Simulation summary

Ti3VGa2N2 in P3m1 | MACE-MPA-0 (machine-learned potential) | volume 12.7 Å3/atom
TiTa3Si2 in Fmm2 | PET-OMat-S (machine-learned potential) | volume 16.0 Å3/atom